First-principles data

Task: estimate the r2SCAN+rVV10 result for La3SSb2 (space group P-3m1, no. 164).
Answer: shear modulus 37 GPa and tensile modulus 92 GPa